{"compound": "Nb4RhPt3", "space_group": "P4/mmm", "system": "(110) surface, 9.9 Å film", "method": "rev-vdW-DF2", "vacuum work function [eV]": 4.67}
{"compound": "ordered PbS0.5Te0.5(001) surface", "space_group": "C2/m", "system": "7.2-Å-thick slab", "method": "HSE", "E_surf [J m⁻²]": 0.33}
{"compound": "thortveitite-type scandium pyrogermanate", "space_group": "C2/m", "system": "Co substitutional on Ge (Co_Ge), 1/8 substitution", "method": "GGA-PBEsol", "substitution energy E_sub [eV]": 3.79}
{"compound": "Ta7Mo", "space_group": "P4/mmm", "system": "Hf substitutional on Mo (Hf_Mo), 1/4 substitution", "method": "r2SCAN+SOC", "remark": "doubtful: it includes the strain energy of another functional's geometry", "substitution energy E_sub [eV]": 0.57}
{"compound": "LaScAl2", "space_group": "P4/mmm", "method": "r²SCAN", "heat of formation [eV atom⁻¹]": -0.44}
{"compound": "In2Te", "space_group": "C2/m", "method": "GGA-PBEsol", "volume per atom [Å³ per atom]": 29.5}
{"compound": "Ba3Pd2Ge4", "space_group": "C2/m", "method": "r²SCAN", "D(E) averaged from about 0.2 eV below to about 0.2 eV above E_F [states/eV per atom]": 0.486}
{"compound": "Ti6CoCu5", "space_group": "Cmm2", "system": "(010) surface, 12.9 Å film", "method": "r²SCAN", "vacuum work function [eV]": 4.29}